Simulation summary

With HSE06-D3(BJ)//r2SCAN+rVV10, we obtain for the etch step (*Ge)SiH3 + H(g) → *Ge• + SiH4(g) (H• breaking the last Si-Ge back bond, from the Si side) on Ge(111) with every top Ge atom bearing a single H (periodic surface cell, 1.25 nm² in area) (remark: not checked against measurements) an overall reaction energy, separated reactants to separated products of -0.97 eV, a reaction energy to the adsorbed products, referenced to the separated reactants, excluding desorption of -1.25 eV and a desorption energy of the volatile product of 0.28 eV.
Calculations on CHC(O)CHCO(ads) → CC(O)CHCO(ads) + H(ads) on the Rh(100) surface with RPBE//rev-vdW-DF2 (remark: not checked against measurements) yield a surface reaction energy ΔE, each adsorbate in its own cell of -0.12 eV.
With HSE06-D3(BJ)//r2SCAN+rVV10, we obtain for the reaction NH2* + H* → NH* + H2(g) (elimination from an adsorbed fragment; the group's H leaves with the other site's H) at two bonded surface atoms (Al-NH2 and N-H) on AlN (10-10) surface, otherwise clean (slab model with a 1.23 nm² lateral cell) (remark: not checked against measurements; the initial surface has a lower form; the surface rearranged as it relaxed) a reaction energy to the separated products at the best site found of 3.99 eV.
Calculations on SiH₂(ads) → SiH(ads) + H(ads) on CoSi₂(110) with mixed Co/Si termination with r2SCAN+rVV10//rev-vdW-DF2 (remark: not checked against measurements) yield a surface reaction energy ΔE, each adsorbate in its own cell of -0.53 eV.
Calculations on CHCCCH(ads) → CHCCC(ads) + H(ads) on RuAl(110) with mixed Al/Ru termination with r2SCAN+rVV10//rev-vdW-DF2 (remark: not checked against measurements; the slab's lower magnetic state isn't used) yield a surface reaction energy ΔE, each adsorbate in its own cell of -0.03 eV.
Calculations on the reaction Ni(tmeda)(C2H4)Cl* → Ni(tmeda)Cl* + C2H4* on Al-terminated NiAl(100) (tmeda: tetramethylethylenediamine) with optB88-vdW//rev-vdW-DF2 (remark: this method puts whole depositions too far uphill; a bond is so stretched that an adsorbate may be little more than its pieces) yield a surface reaction energy ΔE, each adsorbate in its own cell of -1.92 eV.
Calculations on the ligand transfer F* + AlCl(CH3)2 → Cl* + AlF(CH3)2, which hands Cl to a top In atom (originally bonded to 6 F; already with 1 Cl in place of as many F) on InF3(01-12) (1.17 nm² cell) with r2SCAN+rVV10 (remark: not checked against measurements; other bonds change too) yield an overall reaction energy, separated reactants to separated products of -0.20 eV, a reaction energy to the adsorbed products, referenced to the separated reactants, excluding desorption of -2.51 eV and a desorption energy of the volatile product of 2.31 eV.
Calculations on the ligand transfer F* + BI3 → I* + BFI2, which hands I to a top Zn atom (originally bonded to 4 F and 1 O) on fluorinated wurtzite ZnO(10-10) with 11.9 F/nm² (periodic surface cell, 1.34 nm² in area) with RPBE//r2SCAN+rVV10 (remark: not checked against measurements; the product has a lower form; the surface is metastable, as it has a lower form) yield an overall reaction energy, separated reactants to separated products of -0.08 eV and a desorption energy of the volatile product of -0.20 eV.
Calculations on Al(N(CH₃)₂)Cl₂* → Al(N(CH₃)₂)Cl* + Cl* on the Al-terminated Ni₂Al₃(10-11) surface with rev-vdW-DF2 (remark: this method puts whole depositions too far uphill) yield a surface reaction energy ΔE, each adsorbate in its own cell of 0.04 eV.
Calculations on the MoO(OH)Br₂* + H* → MoOBr₂* + H₂O* reaction on the tetragonal polymorph of MoSi₂, (110) surface, Mo/Si-terminated with optB88-vdW//rev-vdW-DF2 (remark: this method puts whole depositions too far uphill) yield a surface reaction energy ΔE, each adsorbate in its own cell of 0.42 eV.
With rev-vdW-DF2, we obtain for the reaction Al(N(CH3)2)2(MeCp)* → Al(N(CH3)2)(MeCp)* + N(CH3)2* on Al-terminated D023-ZrAl3(110) (remark: this method puts whole depositions too far uphill) a surface reaction energy ΔE, each adsorbate in its own cell of -0.66 eV.
With rev-vdW-DF2, we obtain for the surface reaction NH₃* + F* ⟶ NH₂* + HF* on the Si/Ti-terminated Ti₅Si₃(0001) slab (remark: not checked against measurements; the program warned about an electronic state) a surface reaction energy ΔE, each adsorbate in its own cell of 1.74 eV.
With RPBE//r2SCAN+rVV10, we obtain for the reaction O-H* + WF6 → O-WF5* + HF (first ligand exchange) on hydroxylated m-HfO₂(-111) (2.3 terminal OH, 2.3 bridging OH and 2.3 H₂O nm⁻²) (simulation box cross-sectional area: 1.31 nm2) (remark: not checked against measurements) an E(separated products) − E(separated reactants) at the best site found of 0.29 eV.
With r2SCAN+rVV10//rev-vdW-DF2, we obtain for the elementary step *CH₃CHC → *CH₂CHC + *H over Sc/Si-terminated ScSi(010) (lattice parameters ordered c < a < b) (remark: not checked against measurements) a surface reaction energy ΔE, each adsorbate in its own cell of 0.01 eV.
Calculations on H* + MoCl₄* → HCl* + MoCl₃* on Si-terminated Mo₅Si₃(110) with optB88-vdW//rev-vdW-DF2 (remark: this method puts whole depositions too far uphill; a bond is so stretched that an adsorbate may be little more than its pieces) yield a surface reaction energy ΔE, each adsorbate in its own cell of 0.52 eV.
With PBE0-D3(BJ) on r2SCAN+rVV10 geometries, we obtain for the reaction Si-O + HBr → Si-Br + H-O of one molecule with one Si-O bond in BPSG with an atomic ratio B:P:Si = 3:2:14 (modeled as Si₂₈B₆P₄O₇₅) (one typical bond, r = 1.62 Å, θ(Si–O–Si) = 142°, nearest neighbors of attacked Si: 4 O, of leaving O: 2 Si) (remark: the same calculation in r2SCAN+rVV10 missed its lab check on reaction energies; the glass is a bond-switching model; the attacked bond doesn't fully break) an E(product) − E(empty glass) − E(free molecule) of 1.33 eV.
With RPBE//rev-vdW-DF2, we obtain for the dissociation step H₂(a) → 2 H(a) over Ir(111) with an adlayer of 2.9 PF₃ per nm² (slab area 1.03 × 10⁻¹⁴ cm² per cell) (remark: not checked against measurements) a surface reaction energy ΔE, each adsorbate in its own cell of -0.65 eV.
Calculations on C₂H₄* → CH₂CH* + H*, Al/Cu-terminated θ-CuAl₂(101) with optB88-vdW//rev-vdW-DF2 (remark: not checked against measurements) yield a surface reaction energy ΔE, each adsorbate in its own cell of 0.01 eV.
With HSE06-D3(BJ)//r2SCAN+rVV10, we obtain for the etch step (*F)(*PF)GaF2 → the surface without it + GaF3(g) (GaF3 leaving; once the site has reacted with 3 F2) on bare GaP(110) (1.25 nm² cell) (remark: not checked against measurements) a ΔE_rxn including desorption of the products of 1.86 eV and a desorption energy of the volatile product of 1.91 eV.
With HSE06-D3(BJ)//r2SCAN+rVV10 with a ωB97M-V cluster correction, we obtain for the reaction Si-H* + SiH3Me → Si-SiH2Me* + H2 (ligand exchange on a hydrogen-ended surface) on H-terminated Si(100)-(2×1) with one H per dimer atom (simulation box cross-sectional area: 1.18 nm2) (remark: not checked against measurements; a state may be no true minimum) a ΔE_rxn from separated reactants to products still adsorbed on the surface of -0.21 eV and an E_des of the gas-phase product of 0.06 eV.
Calculations on the reaction Al-O + HCl → Al-Cl + H-O of one molecule with one Al-O bond in amorphous Al₃O₃N network (single representative site, d(Al–O) = 1.76 Å, attacked Al coordination: 2 O + 2 N, leaving O coordination: 3 Al, ∠Al–O–Al = 93° and 137° to the breaking bond) with PBE0-D3(BJ) on r2SCAN+rVV10 geometries (remark: the same calculation in r2SCAN+rVV10 missed its lab check on reaction energies; a learned potential made the glass; other bonds change too; the search is unsure in glasses with a metal; the attacked bond doesn't fully break) yield an E(product) − E(empty glass) − E(free molecule) of 1.64 eV.
Calculations on the etch step *Ta + *OH + HF(g) → *Ta-F + H2O(g) (HF turning OH into H2O) on amorphous Ta₂O₅ slab terminated with OH at an areal density of 4.7 nm⁻² (r(Ta–O) 1.90, 1.90, 1.90, 2.04, 2.09 and 2.10 Å in the initial state, 1.27 nm² cell) with RPBE//r2SCAN+rVV10 (remark: not checked against measurements; one patch of a glass that a learned potential made; the surface is metastable, as it has a lower form) yield an overall reaction energy (isolated reactants to isolated products) of 0.37 eV, a ΔEr for the most favorable site identified (isolated reactants → isolated products) of -0.61 eV and an E(adsorbed products) − E(separated reactants) of -0.20 eV.
With RPBE//rev-vdW-DF2, we obtain for the dissociation of SiH₃CH₃* into SiH₂CH₃* and H* on the Si-terminated Mo₃Si(110) surface precovered with 8.9 Si atoms/nm² (slab area 1.35 × 10⁻¹⁴ cm² per cell) (remark: not checked against measurements) a surface reaction energy ΔE, each adsorbate in its own cell of -0.91 eV.
With RPBE//r2SCAN+rVV10, we obtain for the reaction CH3* + H* → CH4(g) (recombinative desorption) at facing atoms of two dimer rows (Ge-CH3 and Sn-H) on otherwise H-covered Ge(001)-2×1 (2.56 nm² cell) (remark: not checked against measurements) an overall reaction energy, products separated of 0.52 eV, a reaction energy, final state = products on the surface before desorption of 0.63 eV and a desorption energy of the gas-phase product of -0.11 eV.